DFT results

formula & symmetry & functional & result \\
\hline
Rb3BN2 & C2/c & r²SCAN+rVV10 & calculated Kane parameter E_p for the transition across the lowest direct bandgap 0.00 eV \\
Ba2SrSi6 & P-3m1 & DFT (PBEsol) & logarithmic average phonon frequency ω_log 20.4 meV; λ_L (clean limit) 60 nm; coherence length ξ of the defect-free superconductor 4734 nm; electron–phonon coupling constant times mean square phonon energy 252 meV² \\
Rb2SrCr2O8 & R-3m & DFT (r2SCAN) & highest Γ-point phonon frequency without LO–TO splitting 976 cm-1; frequency of the most intense IR-active mode 902 cm-1; ratio of strongest-line to total infrared intensity (I_max/I_tot) 62 %; integrated intensity of the strongest infrared band 3332 km/mol per formula unit; total integrated infrared absorption intensity per unit volume 25.84 km/mol per Å³ \\
Zn2GeSe4 & I-42m & optB86b-vdW & magnetic moment per atom 0.0 μB per atom \\
KPd2Si2 & I4/mmm & DFT (PBE) & formation energy from the elements -0.4 eV/atom \\
Sc2ZrS4 & C2/m & DFT (r2SCAN) & volume-normalized absorption cross-section of a small spherical particle in water, averaged over λ = 700–1350 nm 22.6 μm² per μm³; volume-normalized absorption cross-section of a small spherical particle in water, averaged over λ = 400–700 nm 12.9 μm² per μm³ \\
CaAg4Zn8 & I4/mmm & a learned potential, at 300 K with vibrations, on a structure that the potential relaxed and DFT didn't & V(300 K) from an ML potential including phonons 16.68 Å3/atom \\
LiGaGe & P63mc & DFT (r2SCAN) & −ε_1/ε_2 at 250 nm 1.08; optical reflectance for 250 nm light 68 %; light transmittance τ_v of a layer of thickness 10 nm under daylight illumination 13 %; reflectance contrast between polarisations at 250 nm 9 points \\
La3SbN & Pm-3m & r²SCAN+rVV10 & magnetic moment per atom 0.0 μB per atom \\
TiTaRu2 & R-3m & linear response in r²SCAN & dimensionless e-ph coupling constant 0.89 \\
Pb3BeO4 & P63 & at 0 K, r²SCAN & largest clamped electro-optic coefficient 4.46 pm/V; n³r^S in the optimum orientation 52.8 pm/V; maximum clamped n³r/ε (ε along the applied field) 2.79 pm/V \\
LuZr2Be3B3 & P-6m2 & DFT (r2SCAN) & energy width of the hyperbolic regime 0.00 eV; C*_ab 30; CIELAB lightness 79; a* (redness/greenness) -3; b* 30; lowest plasma energy E_p over electric-field directions 3.72 eV \\